DFT results

With DFT-PBE, we obtain for NiIrGe in P4/nmm, tetragonal a near-Fermi-level density of states (DOS, window half-width ≈ 0.2 eV) of 0.884 states/eV per atom.
With LDA+U, we obtain for the F_O defect in Cu2O in P4_2/nnm, tetragonal (25% F-doped, under +1.2% (001) epitaxial strain) a theoretical widest gap in the density of states around E_F of 0.641 eV and a theoretical highest occupied to lowest unoccupied eigenvalue gap of 0.000 eV. Measurements on undoped Cu2O (phase not stated) find a band gap of 2.1 eV (low temperature, from exciton series, optical absorption).
Calculations on beta-Si3N4 in P63/m with DFT-PBE yield a theoretical energy gap of 4.28 eV. In experiments on Si3N4 (amorphous), the band gap is 5.0 eV (298 K).
Calculations on CsRb3As4O8 in Pm with DFT-r2SCAN yield an atomic volume of 20.6 Å^3/atom.